Calculated properties

Task: estimate the G0W0@ωB97X-D3(BJ)//ωB97X-D3(BJ) result for gaseous Mo(CO)4(PMe3) (name: tetracarbonyl(trimethylphosphine)molybdenum) (remark: not checked against measurements).
Answer: electron binding energy of occupied level 1, numbered downward from the highest with degenerate levels taken together 7.4 eV, electron binding energy of occupied level 2, numbered downward from the highest with degenerate levels taken together 7.6 eV, electron binding energy of occupied level 3, numbered downward from the highest with degenerate levels taken together 10.0 eV, electron binding energy of occupied level 4, numbered downward from the highest with degenerate levels taken together 12.4 eV, electron binding energy of occupied level 5, numbered downward from the highest with degenerate levels taken together 13.1 eV and electron binding energy of occupied level 6, numbered downward from the highest with degenerate levels taken together 13.7 eV

Task: estimate the G0W0@ωB97X-D3(BJ)//ωB97X-D3(BJ) result for gaseous HfF3(NH3) (name: amminetrifluorohafnium) (remark: not checked against measurements).
Answer: electron binding energy of occupied level 1, numbered downward from the highest with degenerate levels taken together 6.8 eV, electron binding energy of occupied level 2, numbered downward from the highest with degenerate levels taken together 13.4 eV, electron binding energy of occupied level 3, numbered downward from the highest with degenerate levels taken together 14.0 eV, electron binding energy of occupied level 4, numbered downward from the highest with degenerate levels taken together 14.4 eV, electron binding energy of occupied level 5, numbered downward from the highest with degenerate levels taken together 15.0 eV and electron binding energy of occupied level 6, numbered downward from the highest with degenerate levels taken together 15.4 eV